Computed values

interstitial H near the interface of monoclinic HfO2(001) on amorphous SiO2, 3.4 Å into the amorphous SiO2 from interface 2, bonded to 1 O at charge +1, bonded to 1 Si at charge -1 by r²SCAN (remark: one site in one model; one charge is only metastable; its depth differs with its charge; the same calculation in HSE06 missed its lab check) -> CTL (+1/0) relative to the m-HfO2 VBM 4.66 eV